First-principles data

Al1 Ga1 Sb2 (I4̄2d) | r2SCAN with the gap of HSE06, with independent particles | film extinction coefficient at 365 nm: 1.59 | Re(ñ) of the film at 365 nm: 4.09
Bi3 Ca5 O28 Ta5 Ti3 (P1) | r2SCAN with the gap of HSE06, with independent particles | film extinction coefficient at 365 nm: 0.03 | Re(ñ) of the film at 365 nm: 2.59
Cd1 Li2 Si1 (F4̄3m) | r2SCAN+rVV10 with the gap of HSE06, with independent particles | film extinction coefficient at 365 nm: 3.67 | Re(ñ) of the film at 365 nm: 3.75